compound  symmetry  system  theory  result
Pt2In3Sn  R3m  -  DFT (LDA)  near-Fermi-level density of states (DOS, window half-width ≈ 0.2 eV) 0.401 states/eV per atom
BO2N  -  2D slab, +0.5% in-plane uniaxial strain perpendicular to the shortest lattice vector  DFT-PBEsol  lateral strain ε_lat (in-plane) 0.001 %
Nb2IrCo5  Amm2  -  MACE-MPA-0 (machine-learned potential)  E_form -0.2 eV atom⁻¹
beta-MoGe2  I4/mmm  -  DFT-PBEsol  lowest optical phonon frequency at Γ (imaginary shown as negative) 192.5 cm-1